Formula; Case; Functional; Remark; Infrared intensity per cell for polarization perpendicular to the surface [km/mol]
α-cristobalite SiO2(101) surface with 4.9 single silanol groups per nm²; "band of the Si-O stretch of OH bonded to Si (mixed with the motion of the slab's own bonds; 5 modes per cell) at the reacting site after the step O-HfCl3* + Me2NNH2 → O-HfCl2(NHNMe2)* + HCl (earlier: HfCl4 binds at O-H and loses Cl as HCl), 1.6 nm² supercell"; r2SCAN+rVV10; "not checked against measurements; the product may have lower forms"; 100